* tetragonal SnHfSc in P4/nmm, (100) surface, 6.3 Å film: DFT-PBEsol work function φ 3.67 eV
* D023 Ag3Mg in I4/mmm, (100) surface, 10.2 Å film: DFT-r2SCAN work function φ 4.02 eV
* MgAu4Zn2Al in R-3m, (10-10) surface, 5.2 Å film: DFT-PBEsol work function φ 4.65 eV
* hexagonal IrB in P-6m2, (11-20) surface, 10.6 Å film: optB86b-vdW work function φ 5.55 eV